Computed values

According to HSE06 on r2SCAN geometries, an ordered alloy with Zn on 1 of 16 Ge sites in Ge (Fd-3m, #227) (F-43m Ge15Zn cell, zero net charge, (111)[11-2] shear deformation with all other strains free to relax) (remark: on a coarse k-mesh that may miss the band edges) has a band gap (from the highest filled to the lowest empty level, so zero if the guest adds carriers, at r2SCAN's highest stress) of 0.00 eV.

According to B3LYP-D4/C-PCM with 12 explicit outer waters, the neutral complex [Pb(H3SiO4)2(H2O)2] in water (seesaw, singlet, ligand bound by 2 O, protonated at O ×6; ligand, in any protonation state: silicate) has a mean bond length from Pb to the ligand's O of 2.323 Å, a mean bond length from Pb to water of 2.639 Å, a number of hydrogen bonds donated to the outer waters of 5 and a number of hydrogen bonds accepted from the outer waters of 5.

According to HSE06, interstitial Fe in β-Si3N4 (P63/m) (in its lowest form at each charge) (remark: not checked against measurements) has a relaxation volume (charge +1, Fermi level at the valence band top) of 1.8 Å³ and a relaxation volume (charge +1, Fermi level at the conduction band bottom) of 4.0 Å³.

According to r2SCAN+rVV10, the band of the rock of CH3 bonded to Si (mixed with the rock of CH3 bonded to Al and Si; the 2nd highest in wavenumber of 3 such; 2 modes per cell) at the reacting site after the step SiMe3(NMe2) → SiMe3* + NMe2* on bare AlN(10-10) surface (in-plane cell area of 0.9 nm²) (remark: not checked against measurements; the product may have lower forms) has an infrared intensity (per cell, field normal to the surface) of 0.7 km/mol.

At the G0W0@ωB97X-D3(BJ)//ωB97X-D3(BJ) level, gaseous WPhF5 (name: pentafluoro(phenyl)tungsten) (remark: not checked against measurements) shows a binding energy of occupied level 7 (counted from the highest, with levels of like energy grouped) of 14.6 eV, a binding energy of occupied level 8 (counted from the highest, with levels of like energy grouped) of 14.7 eV, a binding energy of occupied level 9 (counted from the highest, with levels of like energy grouped) of 15.1 eV, a binding energy of occupied level 10 (counted from the highest, with levels of like energy grouped) of 15.5 eV, a binding energy of occupied level 11 (counted from the highest, with levels of like energy grouped) of 15.6 eV and a binding energy of occupied level 12 (counted from the highest, with levels of like energy grouped) of 15.8 eV.

At the DD-r2SCAN level, the Mg-vacancy pair (Mg_Ga–Va_N) in hexagonal GaN (total spin moment of 0 μB in the +2 charge state and 1 μB in the +1 charge state) (remark: one charge is never the lowest (negative U); such values missed their lab check) shows an emission width at 0 K (electron capture at charge +2) of 0.42 eV.

At the GGA-PBEsol level, Rh/Ag(100) (single adatom) (remark: the same calculation in r2SCAN+rVV10 missed its lab check on metal adatoms) shows an adsorption energy from the free atom (negative if bound) of -4.061 eV.

According to HSE06, an O vacancy near the interface of nitrided SiO2 on Si(001) (0.9 Å into the Si from interface 1, at a site bonded to 2 Si) (remark: one site in one model) has a net spin moment (charge state -2) of 0.00 μB and a shortest distance across the vacancy, Si-Si (charge state -2) of 4.19 Å.

According to r2SCAN+rVV10, non-polar orthorhombic (Pbcn) HfO2 with Pr on 12.5% of the cation sites and compensating vacancies on 3.12% of the O sites (stress-free, one quasi-random Hf28Pr4O62 cell) has a volume per cation site of 36.07 Å³.

According to r²SCAN, an O atom (neighbours Ga at 1.91 Å (which has 3 O), Ga at 1.98 Å (5 O), Zn at 2.03 Å (4 O), In at 2.29 Å (6 O); 2.97 Å from the defect) at an O vacancy (charge 0; the missing O was bonded to 1 In, 1 Ga and 1 Zn; nearest metals Ga at 1.6 Å, In at 1.6 Å, Zn at 2.0 Å, In at 3.3 Å and Zn at 3.4 Å) in amorphous phase of In-Ga-Zn-O with 2:1:2 cation stoichiometry (remark: such values missed their lab check; a learned potential made the glass) has a quadrupole coupling C_Q of ¹⁷O of -1.84 MHz and a field-gradient asymmetry η of 0.73.

According to GGA-PBEsol, a single Co adatom on two layers of pseudomorphic W on Mo(110) (remark: not checked against measurements; functionals disagree on its spin; the added element's arrangement is assumed) has a hopping diffusion barrier in the easiest direction of 0.644 eV.

At the LAK on r2SCAN geometries level, an H atom (neighbours Ga at 1.54 Å (which has 3 O); nearest O at 2.56 and 2.59 Å) at an O vacancy holding one H (charge -1; as H on metal; the missing O was bonded to 1 In and 2 Ga; nearest metals Ga at 1.7 Å, In at 1.8 Å, Ga at 2.1 Å, Ga at 3.0 Å and Ga at 3.5 Å) in amorphous In-Ga-Zn oxide (In:Ga:Zn = 2:3:1) (remark: such values missed their lab check, which had only other elements; a learned potential made the glass; the structure isn't a minimum in HSE06; metals trap two of the electrons, and in HSE06 such forms are almost never as stable as charge +1; includes a lasting rearrangement of the glass) shows a quadrupole coupling C_Q of ²H of 0.086 MHz and a field-gradient asymmetry η of 0.02.

According to RPBE//r2SCAN+rVV10, the reaction O-SiH3* + AcOH → O-SiH2(OAc)* + H2 (co-reactant's ligand exchange; following O-H* + SiH3(NiPr2) → O-SiH3* + HNiPr2; the grafted Si is bonded to one O of the surface) on α-cristobalite SiO2(101) with 4.9 single silanols per nm² (1.63 nm² cell) (remark: not checked against measurements) has an adsorption energy before reaction (negative if bound) of -0.26 eV, a reaction energy (from the separated reactants to the separated products) of -0.56 eV, a reaction energy (from the separated reactants to the separated products, at the best site found) of -0.76 eV, a reaction energy (from the separated reactants to the adsorbed products, before desorption) of -0.58 eV and a desorption energy of the gaseous product of 0.01 eV.

At the RPBE level, cluster of 5 Pd atoms on Rh(111) (adsorbed without reacting with the surface) (remark: the same calculation in r2SCAN+rVV10 missed its lab check) shows an energy of the heaped or upright form less the flat-lying form of 0.83 eV.

At the r2SCAN+rVV10//rev-vdW-DF2 level, the reaction Ni(EtCp)* → Ni(cyclo[C(CHCH3)CHCHCHCH])* + H* on Ni/Si-terminated NiSi(010) (axes b < a < c) (remark: the same calculation in rev-vdW-DF2 missed its lab check; the barrier may be too low, as DFT didn't follow the whole path) shows an activation barrier from the adsorbed reactant of 0.72 eV.

According to PBE0-D3(BJ)//ωB97X-D3(BJ), the gas-phase addition WOF4 + SiCl(CH3)3 → W(Si(CH3)3(O))ClF4 (remark: not checked against measurements) has a reaction enthalpy at 298 K of -48.0 kJ/mol.